DFT results

We ran PBE on Cu2NF (P-4m2) ((001) in-plane biaxial strain of +3%, no out-of-plane cell relaxation) and found that its mean distance to the nearest neighbour is 1.989 Å, its shortest distance from N to its first shell of neighbours is 1.907 Å and its longest distance from N to its first shell of neighbours is 1.907 Å.
When Ti2Nb2Co5Ni (P4/mmm) ([110] axis strained by +1.5%, remaining dimensions unchanged) is calculated with PBE, the mean distance to the nearest neighbour is 2.558 Å, the shortest distance from Nb to its first shell of neighbours is 2.539 Å and the longest distance from Nb to its first shell of neighbours is 2.709 Å.
When Co2RuO4 (Imma) (+2% uniaxial strain along [010], other dimensions held) is calculated with PBE, the mean distance to the nearest neighbour is 1.961 Å, the shortest distance from Co to its first shell of neighbours is 1.943 Å and the longest distance from Co to its first shell of neighbours is 1.981 Å.
When MnZnSe2 (C2/m) ((001) in-plane biaxial strain of +2%, no out-of-plane cell relaxation) is calculated with PBEsol, the mean distance to the nearest neighbour is 2.685 Å, the shortest distance from Zn to its first shell of neighbours is 2.684 Å and the longest distance from Zn to its first shell of neighbours is 2.685 Å.
We ran PBEsol on a sheet of SnCdSSe (+1.6% biaxial strain in its plane) and found that its mean distance to the nearest neighbour is 2.553 Å, its height between the outermost atoms is 2.681 Å, its shortest distance from Cd to its first shell of neighbours is 2.490 Å and its longest distance from Cd to its first shell of neighbours is 2.593 Å.
When In2GaP2Sb (Imm2) (keeping the In2GaAs2Sb lattice) is calculated with r2SCAN, the mean distance to the nearest neighbour is 2.538 Å and the mean distance from the P site to its 4 nearest neighbours is 2.583 Å.
We ran PBE on a sheet of InOCl (+2.4% biaxial strain in its plane) and found that its mean distance to the nearest neighbour is 2.332 Å, its height between the outermost atoms is 5.562 Å, its shortest distance from O to its first shell of neighbours is 2.211 Å and its longest distance from O to its first shell of neighbours is 2.266 Å.
We ran PBE on an isolated sheet of ZrNBr and found that its mean distance to the nearest neighbour is 2.357 Å, its height between the outermost atoms is 5.967 Å, its lattice constant a is 3.618 Å, its lattice constant b is 4.127 Å and its mean distance from the Zr site to its 4 nearest neighbours is 2.149 Å.